Computed values

Calculations on interstitial Cl in amorphous Ga-Zn oxide (Ga:Zn = 1:2) (Fermi level at the conduction band minimum, against ½Cl2) with HSE (remark: a learned potential made the glass; not checked against measurements) yield a σ(E_f) over sites, q = -1 of 0.31 eV.

With HISS, we obtain for F interstitial in amorphous In-Ga-O (In:Ga = 1:1) (E_F at the CBM, referenced to ½F₂) (remark: a learned potential made the glass; not checked against measurements) a σ(E_f) over sites, q = -1 of 0.24 eV.

With HISS, we obtain for oxygen vacancy in amorphous In–Si–O (In:Si = 14:1) (E_F at the CBM, referenced to ½O₂) (remark: a learned potential made the glass; not checked against measurements; some of its traps are shallow in r2SCAN, and may ionise in a larger cell) a σ(E_f) over sites, q = 0 of 0.67 eV.

Calculations on H_i in a-SnO₂ (E_F at the CBM, referenced to ½H₂) with r²SCAN (remark: a learned potential made the glass; not checked against measurements; some of its traps are shallow in r2SCAN, and may ionise in a larger cell) yield a σ(E_f) over sites, q = -1 of 0.44 eV.

Calculations on oxygen vacancy in amorphous In–Hf–O (In:Hf = 5:1) (E_F at the CBM, referenced to ½O₂) with HISS (remark: a learned potential made the glass; not checked against measurements) yield a σ(E_f) over sites, q = +2 of 0.53 eV.